Relaxed structures from a DFT study of an O vacancy near the interface of amorphous HfO2 on monolayer MoS2

They can include metastable forms and reference structures, such as a clean host or a free molecule. Learned potentials proposed many of the starting structures, and made any amorphous part.

A reaction's end (H10Hf46Mo16O95S32), relaxed in r2SCAN+rVV10:
199
Lattice="12.6898 0 0 0 10.9897 0 0 0 19.6023" pbc="T T T"
S 1.269 1.447 1.545
S 4.434 1.45 1.536
S 7.611 1.448 1.511
S 6.023 4.185 1.519
S 9.222 4.173 1.527
S 12.395 4.175 1.533
S 1.289 6.934 1.512
S 4.428 6.95 1.539
S 7.614 6.937 1.496
S 10.806 6.924 1.486
S 2.874 9.703 1.517
S 6.023 9.704 1.536
S 9.215 9.721 1.515
S 12.402 9.702 1.493
S 10.808 1.455 1.551
S 2.854 4.181 1.555
Mo 10.815 8.764 3.033
Mo 2.857 0.532 3.098
Mo 6.029 0.536 3.088
Mo 9.198 0.541 3.078
Mo 12.384 0.516 3.096
Mo 1.276 3.269 3.118
Mo 4.45 3.275 3.098
Mo 7.619 3.28 3.069
Mo 10.803 3.285 3.105
Mo 2.865 6.022 3.093
Mo 6.034 6.027 3.066
Mo 9.206 6.025 3.05
Mo 12.389 6.023 3.067
Mo 1.287 8.768 3.06
Mo 4.449 8.778 3.089
Mo 7.617 8.769 3.054
S 7.612 1.456 4.641
S 6.046 4.206 4.632
S 9.198 4.211 4.635
S 1.28 6.943 4.635
S 4.462 6.942 4.64
S 7.626 6.946 4.611
S 10.784 6.941 4.593
S 12.39 9.65 4.605
S 2.858 9.679 4.643
S 6.047 9.684 4.643
S 9.218 9.657 4.573
S 1.26 1.424 4.658
S 4.447 1.443 4.658
S 10.774 1.435 4.653
S 2.878 4.196 4.668
S 12.382 4.217 4.655
H 8.997 10.13 6.69
H 11.223 7.44 7.003
O 2.486 2.048 7.224
H 9.016 3.41 7.166
O 12.055 2.582 7.333
O 11.883 10.674 7.271
H 6.288 5.417 7.439
O 12.111 7.519 7.372
O 9.136 10.806 7.363
Hf 10.711 1.207 7.561
O 1.579 4.77 7.613
O 6.708 6.289 7.553
O 3.63 6.62 7.631
O 5.32 3.874 7.796
O 4.292 9.805 7.811
O 8.949 2.809 7.928
O 1.888 9.787 7.958
Hf 3.085 0.525 8.323
O 5.153 1.093 8.271
Hf 1.03 2.859 8.341
Hf 3.585 4.724 8.274
O 10.998 4.992 8.341
Hf 12.641 9.295 8.406
O 7.554 8.983 8.469
Hf 0.087 5.824 8.567
Hf 3.237 8.23 8.622
Hf 6.582 2.586 8.675
Hf 5.962 10.213 8.85
O 1.282 7.517 9.052
O 7.484 0.673 9.259
O 1.034 1.111 9.291
Hf 7.198 7.052 9.255
O 9.102 6.43 9.425
O 10.692 8.853 9.41
Hf 9.083 10.067 9.411
O 10.456 0.719 9.457
O 2.959 3.198 9.586
O 7.474 4.38 9.571
Hf 9.601 4.401 9.615
O 5.289 8.094 9.555
O 0.556 4.256 9.895
O 3.702 5.541 10.157
O 3.159 0.173 10.329
O 0.431 9.709 10.357
O 5.934 2.534 10.539
O 12.191 6.548 10.45
O 11.102 3.187 10.598
O 3.048 8.299 10.752
O 8.426 8.538 10.844
O 5.773 10.571 10.786
Hf 10.207 7.355 10.936
O 8.533 2.635 11.05
O 6.493 6.215 11.08
Hf 1.162 0.521 11.187
Hf 0.875 7.943 11.176
Hf 10.287 1.565 11.339
Hf 4.615 6.979 11.273
O 8.857 10.929 11.325
O 10.257 5.343 11.378
Hf 7.079 1.058 11.456
Hf 2.951 3.991 11.457
Hf 6.835 4.157 11.571
Hf 12.197 4.673 11.638
Hf 4.028 10.178 11.872
O 1.509 5.421 11.966
O 1.785 2.3 12.089
O 11.641 8.272 12.125
O 12.043 0.762 12.205
O 4.877 4.218 12.292
O 5.258 8.595 12.468
O 2.061 10.248 12.495
Hf 8.249 9.295 12.762
O 8.224 4.65 13.031
O 9.294 7.387 12.969
O 1.51 7.895 13.034
O 4.539 0.617 13.066
O 6.835 2.429 13.085
O 3.76 6.552 13.091
O 7.135 10.882 13.208
O 9.815 1.685 13.33
O 12.318 3.596 13.391
O 9.955 9.829 13.522
O 2.784 4.017 13.698
O 12.199 6.161 13.654
Hf 1.819 6.091 13.978
Hf 11.058 7.951 14.046
Hf 11.209 0.341 14.131
Hf 1.323 2.582 14.136
O 6.05 5.906 14.147
Hf 8.525 2.996 14.301
Hf 5.064 7.701 14.302
Hf 8.081 6.261 14.376
O 7.222 8.267 14.36
Hf 1.617 9.468 14.4
Hf 5.87 0.883 14.494
Hf 4.655 4.429 14.476
O 12.259 9.579 14.563
O 1.71 0.546 14.668
O 3.579 9.042 14.78
O 10.027 6.194 15.126
O 4.78 2.502 15.212
Hf 11.592 4.81 15.177
O 0.96 4.621 15.349
O 12.454 1.75 15.351
O 3.471 5.862 15.435
O 1.353 7.54 15.379
O 10.209 3.293 15.463
O 7.855 4.523 15.518
O 7.52 1.776 15.586
O 5.819 10.212 15.611
O 10.223 0.509 15.822
O 9.89 8.737 15.898
O 2.213 2.618 16.098
O 5.3 7.745 16.326
O 11.995 6.526 16.468
O 7.897 6.92 16.47
O 5.339 4.584 16.576
Hf 7.163 8.89 16.553
O 1.65 9.691 16.652
O 3.558 0.409 16.806
Hf 1.36 0.754 16.757
Hf 3.979 9.435 16.77
Hf 11.172 2.097 16.976
Hf 10.176 7.126 17.108
Hf 4.141 2.347 17.193
O 11.886 4.039 17.207
Hf 0.849 7.758 17.245
O 8.112 10.528 17.22
Hf 1.253 4.047 17.273
Hf 7.212 5.08 17.33
Hf 3.868 6.005 17.418
Hf 10.29 10.202 17.389
O 12.117 0.244 17.514
Hf 7.705 1.548 17.562
H 0.449 2.265 17.809
O 1.631 5.943 17.824
O 3.081 7.91 17.791
O 11.631 8.527 17.896
O 5.763 1.543 18.009
O 3.271 4.079 18
O 5.716 9.362 18.108
O 9.735 1.31 18.185
O 7.804 3.437 18.163
O 9.214 5.646 18.217
H 2.39 1.669 18.318
O 8.997 8.5 18.284
O 5.713 6.144 18.529
H 5.904 10.21 18.536
H 9.592 4.863 18.633
H 5.871 7.007 18.933
H 8.843 8.311 19.214

A reaction's end (H10Hf46Mo16O95S32), relaxed in r2SCAN+rVV10:
199
Lattice="12.6898 0 0 0 10.9897 0 0 0 19.6023" pbc="T T T"
S 1.182 1.45 1.534
S 4.351 1.456 1.524
S 7.53 1.459 1.518
S 10.711 1.471 1.545
S 2.762 4.185 1.532
S 5.944 4.188 1.514
S 9.128 4.184 1.522
S 12.297 4.182 1.517
S 1.194 6.943 1.49
S 10.712 6.933 1.486
S 4.347 6.957 1.515
S 7.535 6.952 1.498
S 2.785 9.713 1.502
S 5.942 9.715 1.53
S 9.116 9.736 1.53
S 12.302 9.715 1.486
Mo 1.196 8.777 3.043
Mo 10.723 8.774 3.034
Mo 2.77 0.539 3.086
Mo 5.942 0.545 3.085
Mo 12.294 0.528 3.088
Mo 9.112 0.554 3.088
Mo 1.185 3.279 3.1
Mo 4.36 3.284 3.082
Mo 7.533 3.29 3.077
Mo 10.711 3.298 3.098
Mo 2.776 6.03 3.065
Mo 5.947 6.035 3.056
Mo 9.117 6.031 3.054
Mo 12.302 6.03 3.054
Mo 4.36 8.786 3.071
Mo 7.524 8.779 3.06
S 1.177 1.436 4.646
S 4.357 1.455 4.645
S 7.52 1.465 4.648
S 2.787 4.208 4.644
S 5.948 4.217 4.625
S 9.112 4.221 4.639
S 12.299 4.227 4.644
S 4.367 6.949 4.617
S 10.703 6.948 4.593
S 1.198 6.95 4.613
S 7.533 6.952 4.609
S 2.769 9.684 4.626
S 5.949 9.692 4.639
S 9.128 9.666 4.58
S 12.306 9.66 4.594
S 10.695 1.451 4.654
H 9.013 10.13 6.695
H 11.275 7.442 6.97
O 2.508 2.063 7.223
H 9.033 3.417 7.16
O 12.074 2.593 7.334
O 11.916 10.69 7.265
H 6.313 5.428 7.433
O 12.151 7.526 7.367
O 9.171 10.797 7.373
Hf 10.733 1.215 7.553
O 1.611 4.783 7.625
O 6.74 6.296 7.552
O 3.662 6.627 7.651
O 5.35 3.886 7.805
O 4.326 9.818 7.812
O 8.968 2.817 7.925
O 1.92 9.806 7.958
Hf 3.12 0.544 8.318
O 5.195 1.103 8.264
Hf 1.048 2.872 8.339
Hf 3.613 4.73 8.29
O 11.037 5.002 8.348
Hf 12.672 9.308 8.394
O 7.596 8.981 8.488
Hf 0.122 5.837 8.58
Hf 3.265 8.247 8.62
Hf 6.62 2.599 8.663
Hf 6.001 10.216 8.844
O 1.309 7.539 9.057
O 7.522 0.676 9.263
O 1.055 1.13 9.293
Hf 7.239 7.044 9.255
O 9.147 6.441 9.432
O 10.734 8.852 9.414
Hf 9.128 10.066 9.42
O 10.488 0.728 9.455
O 2.994 3.199 9.595
O 7.514 4.406 9.566
Hf 9.643 4.408 9.619
O 5.328 8.102 9.555
O 0.586 4.264 9.899
O 3.736 5.542 10.178
O 3.182 0.197 10.323
O 0.451 9.733 10.346
O 5.982 2.545 10.529
O 12.242 6.552 10.473
O 11.144 3.191 10.601
O 3.082 8.314 10.742
O 5.8 10.574 10.778
Hf 10.253 7.359 10.948
O 8.483 8.543 10.87
O 8.58 2.65 11.031
O 6.53 6.229 11.084
Hf 1.182 0.539 11.184
Hf 0.904 7.98 11.174
Hf 10.331 1.569 11.339
Hf 4.656 6.998 11.264
O 8.902 10.938 11.333
Hf 7.123 1.061 11.428
O 10.296 5.349 11.386
Hf 3.008 3.983 11.471
Hf 6.895 4.168 11.568
Hf 12.236 4.665 11.654
Hf 4.05 10.2 11.859
O 1.542 5.379 11.994
O 1.819 2.303 12.096
O 11.679 8.284 12.131
O 12.073 0.774 12.212
O 4.949 4.212 12.295
O 5.232 8.605 12.504
O 2.077 10.235 12.475
Hf 8.305 9.299 12.785
O 8.261 4.67 13.047
O 9.331 7.393 13.014
O 1.551 7.88 13.033
O 4.554 0.642 13.053
O 6.903 2.427 13.066
O 3.79 6.519 13.073
O 7.146 10.862 13.174
O 9.858 1.73 13.336
O 12.353 3.581 13.409
O 9.981 9.856 13.552
O 2.864 3.993 13.698
O 12.246 6.146 13.715
Hf 1.84 6.072 13.977
Hf 1.372 2.584 14.142
O 6.101 5.944 14.141
Hf 11.099 7.965 14.067
Hf 11.239 0.406 14.169
Hf 8.562 3.01 14.305
Hf 5.016 7.683 14.317
Hf 5.931 0.868 14.448
Hf 8.135 6.281 14.42
O 7.216 8.296 14.405
Hf 1.619 9.464 14.379
Hf 4.721 4.455 14.452
O 12.291 9.642 14.535
O 1.785 0.54 14.661
O 3.546 9.026 14.845
O 4.87 2.493 15.183
Hf 11.688 4.76 15.249
O 10.119 6.172 15.171
O 1.069 4.596 15.323
O 12.494 1.718 15.367
O 3.529 5.903 15.415
O 1.258 7.528 15.382
O 10.23 3.309 15.54
O 7.896 4.531 15.517
O 7.574 1.735 15.552
O 5.678 10.265 15.635
O 10.236 0.518 15.861
O 10.109 8.652 15.877
O 2.328 2.574 16.09
O 5.236 7.719 16.366
O 5.409 4.606 16.526
O 7.942 6.936 16.508
Hf 7.057 8.822 16.54
O 1.631 9.711 16.625
Hf 1.278 0.743 16.702
O 12.073 6.284 16.737
Hf 3.911 9.539 16.824
O 8.133 10.367 17.01
Hf 10.974 2.14 17.138
Hf 4.284 2.371 17.119
O 12.213 3.737 17.159
Hf 10.269 7.067 17.153
O 3.352 0.509 17.285
Hf 1.459 4.023 17.284
Hf 0.928 7.71 17.28
Hf 7.319 5.015 17.36
Hf 3.986 6.062 17.399
Hf 10.35 10.156 17.381
Hf 7.712 1.376 17.524
O 12.134 0.435 17.626
O 1.86 5.915 17.829
O 3.096 7.969 17.796
O 11.788 8.542 17.865
O 5.786 1.378 17.963
O 3.467 3.989 18.021
O 7.763 3.279 18.065
O 9.33 5.468 18.114
O 5.658 9.414 18.11
H 1.306 2.21 18.203
O 9.616 0.957 18.281
O 9.192 8.488 18.348
H 9.784 4.599 18.372
O 5.812 6.079 18.53
H 5.826 10.295 18.483
H 10.37 3.29 18.59
H 6.007 6.81 19.129
H 9.187 8.393 19.306

A reaction's end (H10Hf46Mo16O95S32), relaxed in r2SCAN+rVV10:
199
Lattice="12.6898 0 0 0 10.9897 0 0 0 19.6023" pbc="T T T"
S 12.474 9.761 1.406
S 4.458 1.533 1.544
S 7.64 1.503 1.508
S 6.062 4.237 1.539
S 9.268 4.211 1.535
S 1.313 6.997 1.515
S 4.455 7.025 1.536
S 7.644 6.996 1.506
S 10.805 7.008 1.534
S 2.917 9.781 1.522
S 6.061 9.793 1.523
S 9.233 9.777 1.505
S 10.835 1.531 1.564
S 1.281 1.554 1.591
S 2.897 4.264 1.56
S 12.422 4.254 1.556
Mo 1.31 8.845 3.046
Mo 7.611 8.83 3.048
Mo 10.935 8.926 3.027
Mo 12.385 0.496 3.08
Mo 2.887 0.608 3.099
Mo 6.052 0.6 3.089
Mo 9.218 0.6 3.077
Mo 7.671 3.338 3.084
Mo 1.328 3.39 3.144
Mo 4.477 3.351 3.11
Mo 10.831 3.359 3.131
Mo 9.192 6.029 3.071
Mo 2.894 6.093 3.096
Mo 6.058 6.091 3.07
Mo 12.415 6.097 3.079
Mo 4.503 8.864 3.083
S 1.259 1.487 4.631
S 7.642 1.508 4.648
S 6.082 4.27 4.637
S 1.313 7.025 4.625
S 4.492 7.024 4.635
S 7.641 7.015 4.608
S 10.791 7.054 4.57
S 9.244 9.702 4.558
S 2.894 9.751 4.629
S 4.473 1.515 4.657
S 10.793 1.49 4.67
S 2.934 4.29 4.695
S 9.229 4.252 4.679
S 12.411 4.304 4.675
S 12.474 9.704 4.665
S 6.082 9.763 4.651
H 8.953 10.139 6.64
H 11.473 7.449 6.695
H 8.92 3.382 7.096
O 2.5 2.072 7.247
H 6.274 5.426 7.349
O 12.198 7.53 7.339
O 11.879 10.714 7.309
O 12.006 2.603 7.386
O 9.122 10.752 7.372
Hf 10.662 1.22 7.467
O 1.574 4.763 7.608
O 6.678 6.284 7.557
O 3.631 6.602 7.663
O 5.32 3.856 7.802
O 4.298 9.791 7.829
O 8.886 2.84 7.908
O 1.894 9.783 7.97
Hf 3.577 4.698 8.241
Hf 3.091 0.525 8.301
O 5.163 1.083 8.277
Hf 1.009 2.856 8.318
O 11.021 5.022 8.324
Hf 12.643 9.304 8.364
Hf 0.106 5.846 8.528
O 7.552 8.952 8.508
Hf 6.581 2.583 8.646
Hf 3.237 8.221 8.623
Hf 5.973 10.198 8.835
O 1.296 7.509 9.094
Hf 7.193 7.013 9.244
O 7.484 0.654 9.277
O 1.032 1.116 9.287
O 10.391 0.749 9.408
O 9.111 6.44 9.399
O 10.709 8.839 9.416
Hf 9.102 10.048 9.39
Hf 9.605 4.413 9.54
O 2.975 3.181 9.593
O 7.467 4.408 9.572
O 5.284 8.063 9.577
O 0.585 4.259 9.884
O 3.7 5.521 10.164
O 3.143 0.169 10.318
O 0.432 9.705 10.339
O 12.199 6.543 10.448
O 5.957 2.527 10.536
O 11.096 3.19 10.525
O 3.051 8.295 10.774
O 5.765 10.546 10.782
Hf 10.216 7.343 10.921
O 8.449 8.511 10.877
O 8.522 2.635 11.037
O 6.503 6.202 11.112
Hf 1.144 0.509 11.157
Hf 0.872 7.956 11.168
Hf 10.28 1.577 11.272
O 10.238 5.326 11.342
Hf 4.625 6.951 11.257
O 8.877 10.906 11.342
Hf 7.095 1.029 11.415
Hf 2.961 3.968 11.43
Hf 6.874 4.142 11.555
Hf 12.189 4.664 11.568
Hf 4.01 10.15 11.826
O 1.506 5.378 11.991
O 1.798 2.265 12.095
O 11.644 8.287 12.11
O 12.006 0.749 12.162
O 4.899 4.184 12.293
O 5.209 8.568 12.51
O 2.037 10.219 12.487
Hf 8.239 9.259 12.77
O 9.305 7.357 13.031
O 4.481 0.555 13.087
O 6.848 2.39 13.092
O 8.242 4.624 13.077
O 3.761 6.466 13.096
O 1.52 7.854 13.068
O 7.101 10.839 13.185
O 9.794 1.725 13.303
O 12.286 3.498 13.298
O 12.156 6.088 13.549
O 9.907 9.777 13.61
O 2.775 3.993 13.705
Hf 1.776 6.053 13.961
Hf 11.105 7.97 14.045
Hf 11.151 0.356 14.077
Hf 1.319 2.558 14.105
O 6.077 5.913 14.169
Hf 8.484 2.947 14.315
Hf 4.986 7.662 14.314
Hf 5.863 0.858 14.44
Hf 4.64 4.459 14.406
Hf 8.106 6.254 14.426
O 7.197 8.273 14.42
Hf 1.593 9.47 14.368
O 12.285 9.667 14.429
O 1.748 0.548 14.684
O 3.495 8.954 14.886
Hf 11.55 4.695 14.963
O 4.746 2.493 15.113
O 10.173 6.208 15.189
O 12.393 1.677 15.296
O 0.889 4.505 15.253
O 3.432 5.9 15.43
O 0.919 7.438 15.416
O 10.218 3.243 15.55
O 7.905 4.509 15.542
O 7.494 1.713 15.603
O 5.663 10.246 15.659
O 10.129 0.452 15.782
O 10.331 8.569 15.999
O 2.15 2.599 16.165
O 5.251 7.688 16.341
O 5.308 4.526 16.543
O 7.927 6.891 16.496
Hf 7.026 8.759 16.565
O 1.674 9.716 16.582
Hf 1.206 0.756 16.693
Hf 3.955 9.598 16.831
Hf 11.026 1.952 16.975
O 11.831 5.159 16.962
Hf 4.181 2.484 17.067
O 8.091 10.346 17.148
O 3.313 0.564 17.225
Hf 1.177 4.141 17.248
Hf 10.402 6.824 17.231
Hf 1.108 7.831 17.324
O 12.02 0.051 17.403
Hf 7.252 5.002 17.365
Hf 3.916 6.026 17.419
Hf 10.184 10.096 17.351
Hf 7.626 1.414 17.586
O 0.126 2.52 17.811
O 1.781 5.998 17.773
O 3.18 7.998 17.812
O 5.697 1.573 17.916
O 3.202 4.042 17.955
O 11.96 7.828 17.984
O 7.852 3.305 18.061
O 5.665 9.317 18.113
O 9.665 1.135 18.177
O 9.139 5.576 18.304
O 9.343 8.362 18.325
O 5.741 6.014 18.51
H 1.003 0.045 18.884
H 1.752 0.148 18.871
H 5.874 9.867 18.885
H 9.427 4.921 18.962
H 5.873 6.533 19.317
H 9.199 8.265 19.275

A reaction's end (H10Hf46Mo16O95S32), relaxed in r2SCAN+rVV10:
199
Lattice="12.6898 0 0 0 10.9897 0 0 0 19.6023" pbc="T T T"
S 4.325 1.327 1.544
S 7.505 1.328 1.545
S 2.738 4.043 1.543
S 12.253 4.042 1.545
S 5.913 4.058 1.53
S 1.162 6.806 1.497
S 4.321 6.824 1.525
S 7.512 6.825 1.52
S 10.683 6.809 1.508
S 2.753 9.583 1.519
S 12.275 9.586 1.511
S 1.151 1.326 1.55
S 10.682 1.343 1.592
S 9.112 4.056 1.56
S 5.914 9.583 1.553
S 9.091 9.605 1.562
Mo 2.743 0.409 3.103
Mo 5.913 0.413 3.107
Mo 9.08 0.422 3.123
Mo 12.271 0.397 3.115
Mo 1.154 3.157 3.112
Mo 4.333 3.153 3.11
Mo 7.501 3.161 3.099
Mo 2.748 5.891 3.071
Mo 5.92 5.905 3.07
Mo 9.091 5.908 3.079
Mo 12.272 5.891 3.07
Mo 1.169 8.643 3.062
Mo 7.495 8.648 3.084
Mo 10.699 8.645 3.062
Mo 4.33 8.653 3.086
Mo 10.684 3.172 3.157
S 5.92 4.091 4.644
S 1.174 6.812 4.623
S 4.335 6.814 4.626
S 7.501 6.822 4.629
S 10.682 6.818 4.618
S 9.097 9.529 4.61
S 12.285 9.529 4.619
S 2.74 9.551 4.642
S 1.155 1.312 4.664
S 4.326 1.32 4.667
S 7.485 1.337 4.673
S 10.671 1.315 4.686
S 2.757 4.082 4.662
S 9.072 4.1 4.672
S 12.281 4.106 4.677
S 5.915 9.559 4.659
H 8.991 10.103 6.682
H 11.292 7.441 6.964
H 9.025 3.391 7.14
O 2.503 2.047 7.225
O 12.074 2.572 7.338
O 11.939 10.671 7.276
H 6.302 5.414 7.422
O 12.161 7.519 7.377
O 9.179 10.764 7.36
Hf 10.74 1.185 7.526
O 6.718 6.286 7.547
O 1.611 4.764 7.621
O 3.658 6.617 7.64
O 5.344 3.873 7.795
O 4.326 9.802 7.803
O 8.963 2.807 7.917
O 1.927 9.789 7.97
Hf 3.122 0.527 8.313
O 5.193 1.089 8.252
Hf 1.049 2.854 8.338
Hf 3.611 4.722 8.281
O 11.048 4.986 8.338
Hf 12.684 9.294 8.418
O 7.591 8.966 8.467
Hf 6.618 2.586 8.643
Hf 0.128 5.827 8.569
Hf 3.273 8.231 8.622
Hf 6.002 10.202 8.83
O 1.321 7.518 9.064
O 7.518 0.665 9.244
Hf 7.233 7.032 9.243
O 1.064 1.115 9.3
O 10.478 0.71 9.432
O 9.147 6.43 9.411
O 10.736 8.845 9.42
Hf 9.122 10.05 9.401
O 7.506 4.402 9.547
O 3 3.194 9.595
Hf 9.639 4.398 9.594
O 5.327 8.092 9.55
O 0.611 4.254 9.909
O 3.721 5.55 10.165
O 3.197 0.185 10.321
O 0.48 9.708 10.372
O 5.979 2.536 10.509
O 12.23 6.537 10.454
O 11.146 3.185 10.573
O 3.09 8.309 10.751
O 8.468 8.526 10.849
O 5.816 10.552 10.77
Hf 10.247 7.347 10.931
O 8.575 2.648 11.009
O 6.527 6.219 11.072
Hf 1.208 0.538 11.192
Hf 0.917 7.937 11.183
Hf 10.32 1.565 11.297
Hf 4.656 6.985 11.269
O 8.889 10.926 11.31
Hf 7.115 1.054 11.413
O 10.291 5.335 11.372
Hf 2.971 3.999 11.454
Hf 6.879 4.163 11.54
Hf 12.229 4.657 11.636
Hf 4.064 10.182 11.853
O 1.523 5.426 11.988
O 1.816 2.315 12.116
O 11.684 8.255 12.12
O 12.066 0.761 12.164
O 4.924 4.213 12.273
O 5.253 8.591 12.505
O 2.107 10.256 12.498
Hf 8.282 9.293 12.756
O 4.585 0.634 13.028
O 6.893 2.438 13.04
O 8.249 4.685 13.015
O 9.325 7.388 12.991
O 1.567 7.893 13.045
O 3.793 6.513 13.07
O 7.167 10.88 13.179
O 9.852 1.713 13.295
O 12.364 3.604 13.4
O 9.986 9.832 13.496
O 2.835 4.041 13.705
O 12.247 6.174 13.73
Hf 1.827 6.073 14
Hf 11.093 7.97 14.043
Hf 11.244 0.359 14.079
O 6.11 5.948 14.132
Hf 1.367 2.63 14.183
Hf 8.563 3.028 14.243
Hf 5.02 7.682 14.329
Hf 5.932 0.897 14.437
Hf 4.709 4.477 14.417
Hf 8.136 6.293 14.401
O 7.234 8.313 14.401
Hf 1.645 9.475 14.388
O 12.302 9.625 14.512
O 1.79 0.564 14.673
O 3.583 9.063 14.848
O 4.82 2.51 15.134
Hf 11.693 4.804 15.249
O 10.118 6.218 15.174
O 12.467 1.707 15.329
O 10.241 3.326 15.431
O 1.031 4.608 15.366
O 3.571 5.966 15.397
O 1.274 7.545 15.39
O 7.573 1.788 15.534
O 7.918 4.545 15.495
O 5.74 10.313 15.658
O 10.217 0.465 15.763
O 10.056 8.698 15.872
O 2.257 2.597 16.158
O 5.294 7.77 16.363
O 5.399 4.571 16.515
O 7.938 6.94 16.493
Hf 7.114 8.872 16.545
O 1.671 9.708 16.632
Hf 1.327 0.735 16.713
O 12.065 6.303 16.757
Hf 3.962 9.553 16.834
Hf 11.045 2.063 16.897
Hf 4.261 2.442 17.09
Hf 10.269 7.11 17.144
O 8.146 10.463 17.123
O 12.061 3.735 17.223
O 3.399 0.523 17.269
Hf 7.291 5.049 17.32
Hf 0.941 7.735 17.28
Hf 3.958 6.065 17.397
Hf 10.344 10.174 17.353
O 12.132 0.363 17.527
Hf 7.723 1.484 17.502
Hf 1.376 4.021 17.499
O 1.871 5.964 17.756
O 3.136 7.989 17.804
O 11.752 8.562 17.836
O 5.804 1.547 17.948
O 3.448 4.034 18.027
O 7.906 3.377 18.071
O 5.715 9.42 18.12
O 9.712 1.204 18.168
H 1.26 2.094 18.224
O 9.256 5.622 18.211
O 9.151 8.523 18.308
O 5.795 6.077 18.514
H 5.907 10.259 18.561
H 9.63 4.878 18.697
H 5.992 6.806 19.114
H 9.059 8.436 19.263
H 0.959 4.11 19.366
